Computed values

Within optB88-vdW//rev-vdW-DF2, scission of surface-bound CC(O)O into surface-bound CO<sub>2</sub> and a carbon adatom on Ir(100) (remark: the same calculation in rev-vdW-DF2 missed its lab check) is found to have an activation energy from the adsorbed reactant of 0.59 eV.
Within r²SCAN+rVV10//rev-vdW-DF2, the surface step SiIOC(CH<sub>3</sub>)(CHC(CH<sub>3</sub>)(O))* → acac* + SiI* on the Sc/Si-terminated ScSi(010) surface (axes c < a < b) (acac: acetylacetonate) (remark: the same calculation in rev-vdW-DF2 missed its lab check; close to its periodic image, so may depend on the cell's size; the path may rise further; the barrier may be far too high, as the path may not begin at the reactant's lowest pose; only an estimate, as no saddle converged; further bonds break past the saddle) is found to have an activation energy from the adsorbed reactant of 0.86 eV.
PFO(a) → PF(a) + O(a) on the Co(0001) facet was studied in optB88-vdW//rev-vdW-DF2 (remark: the same calculation in rev-vdW-DF2 missed its lab check), where its activation energy from the adsorbed reactant equals 0.76 eV.
the reaction CH3O* → HCHO* + H* on Al/Cu-terminated θ-CuAl2(101) was studied in rev-vdW-DF2 (remark: this method missed its lab check), where its activation energy from the adsorbed reactant equals 1.70 eV.
Within optB88-vdW//rev-vdW-DF2, Hf(NH<sub>3</sub>)Br* → Hf(NH<sub>3</sub>)* + Br* on Hf/N-terminated HfN(100) (remark: the same calculation in rev-vdW-DF2 missed its lab check; the top lies below the separated reactants or products) is found to have an activation energy from the adsorbed reactant of 0.47 eV.
the reaction Zr(MeCp)2* → Zr(cyclo[C(CH2)CHCHCHCH])(MeCp)* + H* on Al-terminated D023-ZrAl3(110) was studied in r²SCAN+rVV10//rev-vdW-DF2 (remark: the same calculation in rev-vdW-DF2 missed its lab check), where its activation energy from the adsorbed reactant equals 1.38 eV.
Within RPBE//rev-vdW-DF2, the elementary step cyclo[C(CHCH<sub>2</sub>)CCCHCH]_ads → cyclo[C(CHCH)CCCHCH]_ads + H_ads at the Al-terminated NiAl(100) surface is found to have an activation energy from the adsorbed reactant of 0.51 eV.
the reaction cyclo[C(CH3)(NCH3)N(CH3)SiH2]* → SiH2C(CH3)(NCH3)2* on Ni/Si-terminated NiSi(010) (axes b < a < c) was studied in optB88-vdW//rev-vdW-DF2 (remark: the same calculation in rev-vdW-DF2 missed its lab check; a bond is so stretched that an adsorbate may be little more than its pieces; the barrier may be far too high, as the path may not begin at the reactant's lowest pose; only an estimate, as no saddle converged), where its activation energy from the adsorbed reactant equals 0.29 eV.
Within RPBE//rev-vdW-DF2, the decomposition of chemisorbed or physisorbed RuF4 to surface-bound RuF3 and F on Al/Ru-terminated RuAl(110) is found to have an activation energy from the adsorbed reactant of 0.46 eV.
Within rev-vdW-DF2, the reaction Rh(MeCp)(chd)* → Rh(cyclo[CH2CHCHCHCHCH])(MeCp)* + H* on Rh(111) precovered with 7.6 O per nm² (1.57 nm² cell, chd: 1,3-cyclohexadiene) (remark: this method missed its lab check on clean surfaces' barriers; includes a transfer of charge that depends on the cell, and is probably overstated; the layer has a lower arrangement that the search missed; the layer rearranges into a higher form than its reference, and a lower one may exist; the search may have missed a lower arrangement of the layer) is found to have an activation energy from the adsorbed reactant of 0.62 eV.
Within r²SCAN+rVV10//rev-vdW-DF2, BH<sub>2</sub>N(C(CH<sub>3</sub>)(NCH<sub>3</sub>))(CH<sub>3</sub>)* → Me-amd* + BH<sub>2</sub>* on the Ru(10-11) surface (Me-amd: N,N'-dimethylacetamidinate) (remark: the same calculation in rev-vdW-DF2 missed its lab check; a lower, chelated state may have been missed) is found to have an activation energy from the adsorbed reactant of 1.16 eV.
bond cleavage in W(CH<sub>3</sub>)<sub>6</sub>* forming W(CH<sub>2</sub>)(CH<sub>3</sub>)<sub>5</sub>* + H* on Si-terminated tetragonal WSi<sub>2</sub>(112) after preadsorption of 7.2 H atoms nm⁻² (1.24 nm² cell) was studied in optB88-vdW//rev-vdW-DF2 (remark: the same calculation in rev-vdW-DF2 missed its lab check on clean surfaces' barriers; only an estimate, as no saddle converged), where its activation energy from the adsorbed reactant equals 0.83 eV.
the elementary step MoCl<sub>4</sub>* → MoCl<sub>3</sub>* + Cl* on Al-covered Mo(110) with 14.3 preadsorbed Al atoms per nm² (1.12 nm² cell) was studied in RPBE//rev-vdW-DF2 (remark: it may split as it lands; further bonds break past the saddle), where its activation energy from the adsorbed reactant equals 0.42 eV.
Hf(CH<sub>3</sub>O)(ads) → Hf(ads) + CH<sub>3</sub>O(ads) on HfSi(210) (b < c < a), Si termination was studied in RPBE//rev-vdW-DF2 (remark: the saddle has no imaginary mode on a rigid slab), where its activation energy from the adsorbed reactant equals 1.36 eV.
SiI<sub>2</sub>CH<sub>3</sub>(ads) → SiICH<sub>3</sub>(ads) + I(ads) on tetragonal MoSi<sub>2</sub>(110) (Mo/Si termination) was studied in r²SCAN+rVV10//rev-vdW-DF2 (remark: the same calculation in rev-vdW-DF2 missed its lab check; further bonds break past the saddle; the top lies below the separated reactants or products), where its activation energy from the adsorbed reactant equals 0.15 eV.
Within r²SCAN+rVV10//rev-vdW-DF2, the reaction Co(CH3N(CH3)CH2CHN(CH3)CH3)Cl2* → CoCl2* + CH3N(CH3)CH2CHN(CH3)CH3* on Si-terminated CoSi2(111) (remark: the same calculation in rev-vdW-DF2 missed its lab check; a bond is so stretched that an adsorbate may be little more than its pieces) is found to have an activation energy from the adsorbed reactant of 0.34 eV.
Within optB88-vdW//rev-vdW-DF2, C<sub>2</sub>H<sub>5</sub>_ads → CH<sub>3</sub>CH_ads + H_ads on aluminum-terminated Ni<sub>2</sub>Al<sub>3</sub>(10-11) (remark: the same calculation in rev-vdW-DF2 missed its lab check) is found to have an activation energy from the adsorbed reactant of 1.52 eV.
Within optB88-vdW//rev-vdW-DF2, the reaction H2* → 2 H* on Ru/Si-terminated CsCl-type RuSi(110) precovered with 14.4 Si per nm² (0.97 nm² cell) (remark: the same calculation in rev-vdW-DF2 missed its lab check on clean surfaces' barriers) is found to have an activation energy from the adsorbed reactant of 0.91 eV and a TS energy vs. gas-phase reactant of 0.84 eV.
the reaction Al(hfac)Cl* → Al(hfac)* + Cl* on Al/Cu-terminated η2-CuAl(001) (axes b < c < a) (hfac: hexafluoroacetylacetonate) was studied in rev-vdW-DF2 (remark: this method missed its lab check), where its activation energy from the adsorbed reactant equals 0.63 eV.